Simulation summary

[rev-vdW-DF2] hydroxylated (1̄11) surface of monoclinic HfO₂, with 2.3 terminal and 2.3 bridging OH per square nanometre, ordered monolayer of the silanetriol C4H12O3Si (O-H* + R-Si(OH)3 → O-Si(OH)2R* + H2O, R = butyl), 1-molecule cell, 2.29 molecules/nm² (remark: not checked against measurements; the silanes aren't cross-linked; protons moved, so the layer isn't quite the equation's product; includes a rearrangement of the surface): average reaction energy per adsorbate (uncoated surface and gas as reference, negative = favourable) = -1.79 eV, monolayer formation energy per unit area from the uncoated surface and the gas (negative if favourable) = -4.1 eV/nm²
[rev-vdW-DF2] adsorbate-free Al(111) surface, ordered monolayer of the phosphonic acid C8H19O3P (R-PO(OH)2 → RPO3* + H2, R = octyl), 2-molecule cell, 4.15 molecules/nm² (remark: not checked against measurements; a thicker slab binds a little more weakly): average reaction energy per adsorbate (uncoated surface and gas as reference, negative = favourable) = -3.80 eV, monolayer formation energy per unit area from the uncoated surface and the gas (negative if favourable) = -15.7 eV/nm²
[rev-vdW-DF2] rutile TiO₂, clean (110) surface, ordered monolayer of the phosphonic acid C18H39O3P (R-PO(OH)2 → RPO3H* + H*, R = octadecyl, H* on a surface anion), 1-molecule cell, 2.61 molecules/nm² (remark: not checked against measurements; sensitive to the slab's thickness): average reaction energy per adsorbate (uncoated surface and gas as reference, negative = favourable) = -3.99 eV, monolayer formation energy per unit area from the uncoated surface and the gas (negative if favourable) = -10.4 eV/nm²
[optB88-vdW on rev-vdW-DF2 geometries] bare GaN(10-10), ordered monolayer of the amine C10H6F17N (R-NH2 → RNH2*, R = 1H,1H,2H,2H-perfluorodecyl), 2.03 molecules per nm², 1 per cell (remark: not checked against measurements; protons moved, so the layer isn't quite the equation's product): average reaction energy per adsorbate (uncoated surface and gas as reference, negative = favourable) = -3.35 eV
[optB88-vdW on rev-vdW-DF2 geometries] adsorbate-free Ag(111) surface, ordered monolayer of the carboxylic acid C8H8O2 (R-COOH → RCOO* + ½ H2, R = benzyl), 2-molecule cell, 4.63 molecules/nm² (remark: not checked against measurements): average reaction energy per adsorbate (uncoated surface and gas as reference, negative = favourable) = -0.94 eV
[r²SCAN+rVV10 on rev-vdW-DF2 geometries] bare NiAl(110), ordered monolayer of the sulfonic acid C6H6O3S (R-SO3H → RSO3* + ½ H2, R = phenyl), 4.33 molecules per nm², 2 per cell (remark: not checked against measurements): average reaction energy per adsorbate (uncoated surface and gas as reference, negative = favourable) = -1.89 eV, surface work function prior to functionalisation = 4.86 eV
[BEEF-vdW on rev-vdW-DF2 geometries] adsorbate-free Co(0001) surface, ordered monolayer of the phosphonic acid C6H6F9O3P (R-PO(OH)2 → RPO3H* + ½ H2, R = 1H,1H,2H,2H-perfluorohexyl), 2-molecule cell, 3.81 molecules/nm² (remark: not checked against measurements): average reaction energy per adsorbate (uncoated surface and gas as reference, negative = favourable) = -1.67 eV, surface work function prior to functionalisation = 5.14 eV
[rev-vdW-DF2] bare monoclinic WO3(001), ordered monolayer of the phosphonic acid C11H26NO3P (R-PO(OH)2 → RPO3H* + H*, R = 11-aminoundecyl, H* on a surface anion), 1.84 molecules per nm², 1 per cell (remark: not checked against measurements; protons moved, so the layer isn't quite the equation's product): average reaction energy per adsorbate (uncoated surface and gas as reference, negative = favourable) = -2.81 eV, monolayer formation energy per unit area from the uncoated surface and the gas (negative if favourable) = -5.2 eV/nm²
[optB88-vdW on rev-vdW-DF2 geometries] bare W(110), ordered monolayer of the thiol C11H25NS (R-SH → RS* + ½ H2, R = 11-aminoundecyl), 4.72 molecules per nm², 1 per cell (remark: not checked against measurements): average reaction energy per adsorbate (uncoated surface and gas as reference, negative = favourable) = -3.61 eV
[rev-vdW-DF2] bare AlN(10-10), ordered monolayer of the phosphonic acid C11H26NO3P (R-PO(OH)2 → RPO3H* + H*, R = 11-aminoundecyl, H* on a surface anion), 4.32 molecules per nm², 2 per cell (remark: not checked against measurements; protons moved, so the layer isn't quite the equation's product; the molecules pull a cation off the surface, and may etch it): average reaction energy per adsorbate (uncoated surface and gas as reference, negative = favourable) = -6.51 eV, monolayer formation energy per unit area from the uncoated surface and the gas (negative if favourable) = -28.1 eV/nm²
[r²SCAN+rVV10 on rev-vdW-DF2 geometries] clean RuAl(110), ordered monolayer of the carboxylic acid C11H5F17O2 (R-COOH → RCOO* + ½ H2, R = 1H,1H,2H,2H-perfluorodecyl), 2-molecule cell, 2.28 molecules/nm² (remark: not checked against measurements; r2SCAN+rVV10's magnetism here may be an artefact): average reaction energy per adsorbate (uncoated surface and gas as reference, negative = favourable) = -2.08 eV, surface work function prior to functionalisation = 4.82 eV
[rev-vdW-DF2] theta-TaN(0001) terminated by Ta, ordered monolayer of the carboxylic acid C11H5F17O2 (R-COOH → RCOO* + ½ H2, R = 1H,1H,2H,2H-perfluorodecyl), 2-molecule cell, 3.84 molecules/nm² (remark: not checked against measurements; the uncoated surface has a lower, rebuilt form; a carboxylate has bent over, and binds through its carbon too): average reaction energy per adsorbate (uncoated surface and gas as reference, negative = favourable) = -3.73 eV, monolayer formation energy per unit area from the uncoated surface and the gas (negative if favourable) = -14.3 eV/nm²
[r²SCAN+rVV10 on rev-vdW-DF2 geometries] hydroxylated wurtzite ZnO(0001), with 5.6 bridging OH per nm², ordered monolayer of the aminosilane C10H17NSi (O-H* + R-SiMe2(NMe2) → O-SiMe2R* + HNMe2, R = phenyl), 2-molecule cell, 2.77 molecules/nm² (remark: not checked against measurements; the polar slab has an unscreened field; includes a rearrangement of the surface): average reaction energy per adsorbate (uncoated surface and gas as reference, negative = favourable) = -1.16 eV
[r²SCAN+rVV10 on rev-vdW-DF2 geometries] adsorbate-free Pt(111) surface, ordered monolayer of the carboxylic acid C13H23F3O2 (R-COOH → RCOO* + ½ H2, R = 12,12,12-trifluorododecyl), 1-molecule cell, 3.75 molecules/nm² (remark: not checked against measurements): average reaction energy per adsorbate (uncoated surface and gas as reference, negative = favourable) = -1.39 eV, surface work function prior to functionalisation = 5.84 eV
[r²SCAN+rVV10 on rev-vdW-DF2 geometries] adsorbate-free Pd(111) surface, ordered monolayer of the phosphonic acid C6H7O3P (R-PO(OH)2 → RPO3H* + ½ H2, R = phenyl), 2-molecule cell, 5.09 molecules/nm² (remark: not checked against measurements; r2SCAN+rVV10's magnetism here may be an artefact; without spin, though the layer may be magnetic): average reaction energy per adsorbate (uncoated surface and gas as reference, negative = favourable) = -1.52 eV
[optB88-vdW on rev-vdW-DF2 geometries] Ge(111):H (1 H per topmost Ge), ordered monolayer of the alkyne C10H18 (Ge-H* + R-C≡CH → Ge-CH=CHR*, R = octyl), 1-molecule cell, 3.61 molecules/nm² (remark: not checked against measurements): average reaction energy per adsorbate (uncoated surface and gas as reference, negative = favourable) = -2.77 eV
[BEEF-vdW on rev-vdW-DF2 geometries] adsorbate-free Ru(101̄0) surface, ordered monolayer of the thiol C12H26S (R-SH → RS* + ½ H2, R = dodecyl), 2-molecule cell, 3.49 molecules/nm² (remark: not checked against measurements): average reaction energy per adsorbate (uncoated surface and gas as reference, negative = favourable) = -2.67 eV, surface work function prior to functionalisation = 4.95 eV
[r²SCAN+rVV10 on rev-vdW-DF2 geometries] bare β-Ga2O3(010), ordered monolayer of the amine C4H11N (R-NH2 → RNH2*, R = butyl), 2.91 molecules per nm², 2 per cell (remark: not checked against measurements; the uncoated surface has a lower, rebuilt form; includes a rearrangement of the surface): average reaction energy per adsorbate (uncoated surface and gas as reference, negative = favourable) = -2.16 eV
[r²SCAN+rVV10 on rev-vdW-DF2 geometries] bare Au(111), ordered monolayer of the phosphonic acid C12H24F3O3P (R-PO(OH)2 → RPO3H* + ½ H2, R = 12,12,12-trifluorododecyl), 4.58 molecules per nm², 1 per cell (remark: not checked against measurements; without the herringbone reconstruction): average reaction energy per adsorbate (uncoated surface and gas as reference, negative = favourable) = -1.64 eV, surface work function prior to functionalisation = 5.25 eV
[optB88-vdW on rev-vdW-DF2 geometries] rutile SnO₂, clean (110) surface, ordered monolayer of the phosphonic acid C11H26NO3P (R-PO(OH)2 → RPO3H* + H*, R = 11-aminoundecyl, H* on a surface anion), 2-molecule cell, 3.11 molecules/nm² (remark: not checked against measurements; sensitive to the slab's thickness; a proton has passed between the heads, so the equation gives their average form): average reaction energy per adsorbate (uncoated surface and gas as reference, negative = favourable) = -4.72 eV
[BEEF-vdW on rev-vdW-DF2 geometries] adsorbate-free Re(0001) surface, ordered monolayer of the amine C18H39N (R-NH2 → RNH2*, R = octadecyl), 1-molecule cell, 5.08 molecules/nm² (remark: not checked against measurements): average reaction energy per adsorbate (uncoated surface and gas as reference, negative = favourable) = -1.40 eV, surface work function prior to functionalisation = 5.23 eV
[BEEF-vdW on rev-vdW-DF2 geometries] uncoated hexagonal La₂O₃ (0001), ordered monolayer of the amine C8H19N (R-NH2 → RNH2*, R = octyl), 2-molecule cell, 4.99 molecules/nm² (remark: not checked against measurements): average reaction energy per adsorbate (uncoated surface and gas as reference, negative = favourable) = -0.38 eV
[BEEF-vdW on rev-vdW-DF2 geometries] adsorbate-free Nb(110) surface, ordered monolayer of the carboxylic acid C7H6O2 (R-COOH → RCOO* + ½ H2, R = phenyl), 2-molecule cell, 5.21 molecules/nm² (remark: not checked against measurements; a carboxylate has bent over, and binds through its carbon too): average reaction energy per adsorbate (uncoated surface and gas as reference, negative = favourable) = -2.16 eV
[optB88-vdW on rev-vdW-DF2 geometries] adsorbate-free Cu(110) surface, ordered monolayer of the amine C8H19N (R-NH2 → RNH2*, R = octyl), 2-molecule cell, 4.46 molecules/nm² (remark: not checked against measurements; a thicker slab binds a little more weakly): average reaction energy per adsorbate (uncoated surface and gas as reference, negative = favourable) = -1.64 eV